DFT (PBEsol) run on AlSr₂GeP in P2₁/m finished: V/N = 27.7 Å3/atom
PET-OMat-S (machine-learned potential) run on HfY₂N₃ in I4/mmm, point defect La_Y, substitution level 1/10 finished: substitution energy = 1.53 eV
DD-PBE0 run on CaY2O4 in Cmcm finished: calculated VBM–CBM gap = 5.36 eV
HSE06 hybrid DFT run on Au₃Ge₂(010) surface in P1̄, film thickness 5.3 Å finished: electronic DOS in a window of about ±0.2 eV centered on the Fermi energy = 0.320 states/eV per atom
r2SCAN+rVV10 run on Al₄NiPt₂(101̄0) surface in R3̄m, film thickness 6.0 Å finished: specific surface energy = 2.01 J/m²
DFT (PBEsol) run on NiCuO₂(100) surface in C2/m, film thickness 12.1 Å finished: specific surface energy = 0.79 J/m²
DFT (PBEsol) run on InCu₂LaGe(100) surface in P4/nmm, film thickness 8.5 Å finished: electronic DOS in a window of about ±0.2 eV centered on the Fermi energy = 0.701 states/eV per atom
N12 run on Y6Rh5Ga in Immm, (001) surface, 14.5 Å film (remark: doubtful) finished: electronic DOS in a window of about ±0.2 eV centered on the Fermi energy = 0.719 states/eV per atom
r2SCAN meta-GGA run on Na₆Rb₃SbAs₂O₁₂ in I222 finished: enthalpy of formation = -1.86 eV atom⁻¹
DFT (PBEsol) run on RuFrF₆(112̄0) surface in R3̄m, film thickness 12.2 Å finished: IP = 7.43 eV
BEEF-vdW run on Ti₅GeSb₂(101) surface in I4/mcm, film thickness 9.2 Å (remark: doubtful: it includes the strain energy of another functional's geometry) finished: specific surface energy = 1.50 J/m²
DFT (PBEsol) run on Be₂SeTe in I4̄2d, point defect P_Se, substitution level 1/16 finished: substitution energy = 1.87 eV